Ga2O3 (C2/c) by r²SCAN => calculated smallest valence-to-conduction band separation at the same k-point 2.97 eV; vs observed: Ga2O3 (β, C2/m): smallest direct gap = 4.9 eV (ARPES)
triclinic TiV₂S₇ (P1̄) by r2SCAN+rVV10 (remark: the magnetic order is undecided) => total magnetic moment per atom 0.10 μB/atom
triclinic Ag₂RhCO₂F₆ (P1̄), start: HSE06 by G0W0@HSE06 => bandgap from single-shot GW on top of HSE06 3.76 eV, G0W0/HSE06 lowest spin-allowed direct bandgap 3.76 eV, CBM spin splitting ΔE_CBM (G₀W₀/HSE06) 0.00 eV, VBM exchange splitting ΔE_ex (G₀W₀/HSE06) 0.00 eV
rhombohedral BaPdO₂ (R3̄) by G0W0 with the Bethe-Salpeter equation (from r2SCAN) (remark: estimated for the indirect exciton, with the direct one at 2.07 eV) => calculated E_g^opt (G0W0+BSE) 1.96 eV
Sc2RhIr11Sn2B2 (Cm), (112) surface by r²SCAN => specific surface energy 2.34 J/m²
FeIn2SiSe6 (P21) by r2SCAN+rVV10 => calculated smallest valence-to-conduction band separation at the same k-point 0.83 eV
MgZn2O3 (Cc) by r²SCAN => density 4.76 g cm⁻³, energy of cohesion 4.23 eV/atom
triclinic BaCrHfO₆ (P1̄) by r²SCAN => cell volume per atom 14.1 Å³/atom
YCuNiS4 (P3m1) by r2SCAN+rVV10 => density 4.28 g cm⁻³, energy of cohesion 4.67 eV/atom
Sr2Y2Se5 (Pnma) by r²SCAN => total magnetic moment per atom 0.00 μB/atom
Ti2O3(SO4) (C2) by r2SCAN+rVV10 => cell volume per atom 10.9 Å³/atom
rhombohedral ScZrTa₃WC₄ (R3m) by r²SCAN => shear modulus G 158 GPa, elastic modulus (E) 391 GPa
KFe₄Sb₁₂ skutterudite by r²SCAN => total magnetic moment per atom 0.00 μB/atom
NiWS4 (Ibam) by QSGW => calculated band gap 2.80 eV
orthorhombic YMoO₃ (Pnma) by r²SCAN => calculated band gap 1.50 eV
monoclinic LaTi₃O₆ (P2₁/c) by r2SCAN+U => cell volume per atom 12.1 Å³/atom
orthorhombic CaZnSe₂ (Pnma) by r²SCAN => total magnetic moment per atom 0.00 μB/atom
rhombohedral YGaO₂ (R3̄m) by r²SCAN => density 5.08 g cm⁻³, energy above the convex hull of competing phases 496 meV atom⁻¹, energy of cohesion 5.54 eV/atom
(011̄2) trigonal CaMg₈Tc(CN₂)₁₀ surface (P3̄m1) by r²SCAN => work function Φ 4.08 eV
trigonal ScPtGe₂As₅ (P3m1) by r2SCAN+rVV10 => cell volume per atom 22.2 Å³/atom
tetragonal Li₂Mn₄GaGe (P4/mmm) by r²SCAN => calculated band gap 0.00 eV
Li2Sc3Cr3O6(CO3)4 (P-1) by r²SCAN => formation energy per atom -2.40 eV/atom
orthorhombic Li₂Ni₅MnO₈ (Cmcm), element: Li by r2SCAN+U => average binding energy of lithium to the host lattice 3.69 eV, average voltage for full Li extraction 3.69 V, (V_filled − V_empty)/V_empty for Li insertion 1.8 %, E_hull of the fully Li-depleted phase (that phase excluded from the hull) 51 meV atom⁻¹, maximum lattice strain upon complete lithium deintercalation 1.1 %
triclinic BaSr₅As₃ (P1̄) by r²SCAN (remark: the magnetic order is undecided) => largest local moment 0.17 μ_B, saturation magnetic polarisation J_s 0.05 T, absolute DOS spin polarization at E_F 53 %
tetragonal NaFeS₂ (I4̄2d) by HSE06 fit to orders, Monte Carlo (remark: classical, and 1300 K with the quantum factor) => Néel point from a fit to magnetic orders with the HSE06 hybrid functional 930 K
tetragonal ReOCl₄ (I4) by r2SCAN+rVV10 => bulk elastic modulus 12 GPa
monoclinic PbMgCd₄O₂(OH)₆F₄ (Pm) by r2SCAN+rVV10 => energy above the convex hull of competing phases 12 meV atom⁻¹, energy of cohesion 3.79 eV/atom
triclinic CrRuO₅ (P1̄) by r2SCAN+rVV10 => total magnetic moment per atom 0.00 μB/atom
monoclinic NiFe₂O₄ (diiron nickel tetraoxide) (C2/m) by r2SCAN+U => spin-spiral stabilization energy relative to the most stable collinear configuration 5.6 meV per magnetic atom
cubic NaCaSb (F4̄3m) by r2SCANh => formation energy per atom -0.98 eV/atom
La2Mg3Ge3 (Pnma) by PET-MAD, harmonic, on a structure that the potential relaxed and DFT didn't => MLIP-predicted lowest ω_opt(Γ) (< 0 if imaginary) 36 cm⁻¹, MLIP highest zone-center phonon frequency without the non-analytical correction 309 cm⁻¹, MLIP-predicted frequency of the softest cell-doubling mode (negative for an unstable mode) 20 cm⁻¹, largest imaginary phonon frequency from a machine-learning potential (given as negative, 0 if none) 0 cm⁻¹, upper limit of the phonon spectrum predicted by an ML potential 310 cm⁻¹, MLIP-predicted mean phonon wavenumber 156 cm⁻¹
orthorhombic RbPO₃ (rubidium polyphosphate) (Immm) by r²SCAN => total magnetic moment per atom 0.00 μB/atom